Calculated properties

Q: What does r2SCAN meta-GGA give for BaGaSnH (P3m1)?
A: The m_e* (DOS) is 0.070 m_0, the electron effective density of states (Nc) at 300 K is 4.6e+17 per cm³, the gap to the next-higher conduction band is 1.03 eV, the hole effective mass m_h* is 0.19 m_0, the hole DOS effective mass is 0.40 m_0 and the effective density of states for holes at T = 300 K is 6.4e+18 per cm³.

Q: What does r²SCAN+rVV10 give for C19H15FeNO3 (P-1)?
A: The m_e* (DOS) is 12 m_0, the electron effective density of states (Nc) at 300 K is 1.1e+21 per cm³, the gap to the next-higher conduction band is 0.08 eV, the hole DOS effective mass is 25 m_0, the effective density of states for holes at T = 300 K is 3.1e+21 per cm³ and the splitting of the top two valence bands is 0.00 eV.

Q: What does r²SCAN+U give for tetragonal SmCeO₂Cl₂ (P4mm)?
A: The m_e* (DOS) is 1.2 m_0, the electron effective density of states (Nc) at 300 K is 3.4e+19 per cm³, the energy of the next same-spin conduction band above the lowest conduction band is 0.40 eV, the energy separation to the opposite-spin conduction band minimum is 0.49 eV, the hole effective mass m_h* is 26 m_0 and the hole DOS effective mass is 11 m_0.

Q: What does r²SCAN+rVV10 give for triclinic RuAg₂Cl₆ (P1̄)?
A: The m_e* (DOS) is 1.9 m_0, the electron effective density of states (Nc) at 300 K is 6.6e+19 per cm³, the energy of the next same-spin conduction band above the lowest conduction band is 0.12 eV, the hole effective mass m_h* is 3.5 m_0, the hole DOS effective mass is 5.1 m_0 and the effective density of states for holes at T = 300 K is 2.9e+20 per cm³.